DFT results

1. orthorhombic Hf4Ga3Al (No. 25): r2SCAN electrons per atom (filled shells, Hf 5d) 3.0, band centre from the Fermi level (filled shells, Hf 5d) -1.78 eV, electrons per atom (filled shells, Ga 4s) 1.0, band centre from the Fermi level (filled shells, Ga 4s) -6.94 eV, electrons per atom (filled shells, Ga 4p) 2.5, band centre from the Fermi level (filled shells, Ga 4p) -2.75 eV
2. tetragonal Sr2Pd4Ga3Ge (No. 115): r2SCAN electrons per atom (filled shells, Pd 4d) 9.3, band centre from the Fermi level (filled shells, Pd 4d) -3.39 eV, electrons per atom (filled shells, Ga 4s) 1.4, band centre from the Fermi level (filled shells, Ga 4s) -6.44 eV, electrons per atom (filled shells, Ga 4p) 2.2, band centre from the Fermi level (filled shells, Ga 4p) -2.69 eV
3. monoclinic Y2CoGa (No. 11): r2SCAN electrons per atom (filled shells, Y 4d) 2.0, band centre from the Fermi level (filled shells, Y 4d) -1.62 eV, electrons per atom (filled shells, Co 3d) 7.8, band centre from the Fermi level (filled shells, Co 3d) -1.90 eV, electrons per atom (filled shells, Ga 4s) 1.3, band centre from the Fermi level (filled shells, Ga 4s) -6.38 eV
4. hexagonal Fr3Rh2H9 (No. 194): r2SCAN electrons per atom (filled shells, Rh 4d) 8.3, band centre from the valence band top (filled shells, Rh 4d) -1.62 eV, electrons per atom (filled shells, H 1s) 1.2, band centre from the valence band top (filled shells, H 1s) -2.79 eV
5. monoclinic La4CoPd (No. 15): r2SCAN electrons per atom (filled shells, Pd 4d) 9.2, band centre from the Fermi level (filled shells, Pd 4d) -3.60 eV
6. monoclinic YZrTe3 (No. 12): r2SCAN+rVV10 electrons per atom (filled shells, Y 4d) 2.1, electrons per atom (filled shells, Zr 4d) 3.0, band centre from the Fermi level (filled shells, Zr 4d) -3.12 eV, electrons per atom (filled shells, Te 5s) 1.7, band centre from the Fermi level (filled shells, Te 5s) -11.80 eV, electrons per atom (filled shells, Te 5p) 4.5
7. tetragonal La4AuIn3 (No. 123): r2SCAN electrons per atom (filled shells, In 5s) 1.2, band centre from the Fermi level (filled shells, In 5s) -5.27 eV, electrons per atom (filled shells, In 5p) 2.0, band centre from the Fermi level (filled shells, In 5p) -1.39 eV
8. triclinic RbSbBrF3 (No. 2): r2SCAN electrons per atom (filled shells, Br 4p) 5.6, band centre from the valence band top (filled shells, Br 4p) -0.87 eV, electrons per atom (filled shells, F 2p) 5.6, band centre from the valence band top (filled shells, F 2p) -4.00 eV